First-principles data

At the rev-vdW-DF2 level, ReNa₂NCl₄ (Imm2) shows a total magnetic moment per atom of 0.00 μ_B/atom.

According to r2SCAN meta-GGA, NiLi₅N₂ (P2/m) has a heat of formation of -0.41 eV per atom.

At the phonons alone in PBEsol, at 300 K level, AlZnLi₄ (P3m1) shows an electron MFP at room temperature of 9.2 nm.

At the r2SCAN+D4 level, Cd₂At₂I₂O₁₂ (P2₁) (remark: without LO-TO splitting) shows a highest phonon wavenumber at q = 0 (without LO–TO splitting) of 788 1/cm.

At the r2SCAN meta-GGA level, SrCa(TeO3)2 (P21/m) shows an average effective mass of the heavier carrier of 1.58 m₀ and a heavier-to-lighter carrier mean effective mass ratio of 1.15.

At the r2SCAN meta-GGA level, Sn₃BaLi (I-4m2) shows a calculated band gap of 0.00 eV.

At the Boltzmann equation in PET-MAD, on a structure that the potential relaxed and DFT didn't level, InNa₃K₂O₄ (Pmc2₁) (temperature: 300) shows an off-diagonal share of the lattice thermal conductivity at room temperature in an MLIP-based BTE calculation of 50 %, a MLIP-BTE ratio of four-phonon to total scattering for heat-conducting modes at room temperature of 18 % and a κ-weighted median phonon MFP (MLIP, BTE, 300 K) of 6.6 nm.

According to G0W0 from r2SCAN, Al₃ScO₃N₂ (P6₃mc) has a smallest direct energy gap from single-shot GW with r²SCAN orbitals and eigenvalues of 6.73 eV and a G₀W₀/r²SCAN gap difference Eg(direct) − Eg(fundamental) of 0.41 eV.

According to r2SCAN meta-GGA, NiCuAl2Si2 (P-4m2) has a phonon-limited resistivity at room temperature along the most conductive direction (r2SCAN) of 5.32 uOhm cm, a resistivity anisotropy ρ_max/ρ_min (r2SCAN) of 1.03, an electrical resistivity due to phonon scattering at 77 K, calculated with Ziman's formula and the r2SCAN functional of 0.43 uOhm cm, a phonon-limited (1/ρ)(dρ/dT) at room temperature from r2SCAN of 0.42 % per K, a Drude relaxation time at room temperature (r2SCAN) of 24.6 fs and a r2SCAN plasma frequency of 6.09 eV.

According to r2SCAN meta-GGA, YRhGa (Pnma) has a theoretical density of 7.69 g/cm^3, an atomization energy per atom of 5.08 eV per atom and a density of states at the Fermi level of 0.57 per eV per atom.

At the r2SCAN meta-GGA level, In₂MgSe₄ (R-3m) shows a theoretical density of 4.83 g/cm^3, an energy relative to competing phases of -15 meV per atom and an atomization energy per atom of 3.30 eV per atom.

According to r2SCAN+rVV10, Ir₂Ba (P6/mmm) has a theoretical density of 11.32 g/cm^3, an energy relative to competing phases of 201 meV per atom, an atomization energy per atom of 5.90 eV per atom and a density of states at the Fermi level of 1.00 per eV per atom.